compound	space group	system	method	result
B2 RuSi	-	Sc-on-Ru substitution (ScRu), substitution level 1/16	PBEsol	substitution energy E_sub 2.03 eV
A15 Mo3Ge	Pm-3n, cubic	-	HSE12s	density of electronic states g(E) within roughly 0.4 eV on either side of the Fermi level 0.403 states/eV per atom
tetragonal PbCs2Cl2At2	I4/mmm, tetragonal	neutral missing Cs atom (VCs), cell size N_atoms = 35	PBEsol	calculated widest DOS gap near the Fermi level EF 2.184 eV; calculated HOMO-LUMO energy gap ΔEHL 0.000 eV
tetragonal BiSn4La3	I4/mcm, tetragonal	Mg-on-Sn substitution (MgSn), substitution level 1/16	PET-MAD-S 1.6 (machine-learned potential)	substitution energy E_sub 0.46 eV